First-principles data

amorphous indium gallium zinc oxide with an atomic ratio of In:Ga:Zn = 5:1:6, O atom (bonded to 1 In and 3 Zn at 1.93 to 2.08 Å), pristine, quenched model 4 / HSE06 on r2SCAN geometries (remark: such values missed their lab check; a learned potential made the glass) / nuclear quadrupole coupling constant C_Q of ¹⁷O -2.87 MHz